With hybrid DFT (HSE06), we obtain for tetragonal Cd5OS4 [I-4m2] a ΔH_f of -0.80 eV per atom.

With DFT-PBEsol, we obtain for SnTiO3 [P21/m] a ΔH_f of -2.40 eV per atom.

With DFT (LDA), we obtain for orthorhombic Co3Ga2Ge [Cmmm] (remark: doubtful: it includes the strain energy of another functional's geometry) a ΔH_f of -0.29 eV per atom.

Calculations on cubic CaLiYIn [F-43m] with BEEF-vdW yield a ΔH_f of -0.26 eV per atom.

Calculations on trigonal Cu2HfP2 [P-3m1] with WC yield a ΔH_f of -0.62 eV per atom.

With DFT (LDA), we obtain for tetragonal YIrP2 [I-4m2] a ΔH_f of -1.08 eV per atom.

With BEEF-vdW, we obtain for rhombohedral La2SnN [R-3m] a ΔH_f of -0.97 eV per atom.

With hybrid DFT (HSE06), we obtain for orthorhombic LuAlTa2O8 [Cmmm] a ΔH_f of -3.14 eV per atom.